{"formula": "MgHgZnO3", "sg": "P3m1", "xc": "GGA-PBEsol", "formation energy [eV per atom]": -1.40}
{"formula": "tetragonal SnCdS2", "sg": "P4/mmm, No. 123", "xc": "GGA-PBEsol", "formation energy [eV per atom]": -0.48}
{"formula": "filled skutterudite GdRu4P12", "xc": "PBE+U", "formation energy [eV per atom]": -0.66}
{"formula": "zinc-blende SiGe", "xc": "GGA-PBEsol", "formation energy [eV per atom]": 0.03}
{"formula": "orthorhombic AlBAs2", "sg": "Amm2, No. 38", "xc": "PBE+D3(BJ)", "formation energy [eV per atom]": 0.44}
{"formula": "LiCu2H6", "sg": "P321", "xc": "PET-OMat-S (machine-learned potential)", "formation energy [eV per atom]": 0.17}
{"formula": "rhombohedral Sc3InAlN5", "sg": "R3m, No. 160", "xc": "GGA-PBE", "formation energy [eV per atom]": -1.23}
{"formula": "rhombohedral YSc3AlN5", "sg": "R3m, No. 160", "xc": "MACE-MPA-0+D3(BJ) (machine-learned potential)", "formation energy [eV per atom]": -1.84}
{"formula": "ZrTiH2", "sg": "Pmmm", "xc": "LAK", "remark": "doubtful: it includes the strain energy of another functional's geometry", "formation energy [eV per atom]": -0.40}
{"formula": "MgCdZn2O4", "sg": "P3m1", "xc": "GGA-PBE", "formation energy [eV per atom]": -1.60}
{"formula": "tetragonal Na4Mg2CS2", "sg": "P4/mmm, No. 123", "xc": "GGA-PBE", "formation energy [eV per atom]": -0.17}
{"formula": "tetragonal BaGeO2S", "sg": "P4/mmm, No. 123", "xc": "GGA-PBE", "remark": "doubtful: it includes the strain energy of another functional's geometry", "formation energy [eV per atom]": -1.37}
{"formula": "rhombohedral B2NP", "sg": "R3m, No. 160", "xc": "DFT-LDA", "formation energy [eV per atom]": -0.59}
{"formula": "tetragonal Sr2ZrSnO6", "sg": "P4/mmm, No. 123", "xc": "GGA-PBEsol", "remark": "doubtful: it includes the strain energy of another functional's geometry", "formation energy [eV per atom]": -2.82}
{"formula": "tetragonal BaPbHf2O6", "sg": "P4/mmm, No. 123", "xc": "GGA-PBE", "remark": "doubtful: it includes the strain energy of another functional's geometry", "formation energy [eV per atom]": -2.87}
{"formula": "orthorhombic Ge2HfTiO6", "sg": "Pmm2, No. 25", "xc": "r²SCAN", "remark": "doubtful: it includes the strain energy of another functional's geometry", "formation energy [eV per atom]": -2.42}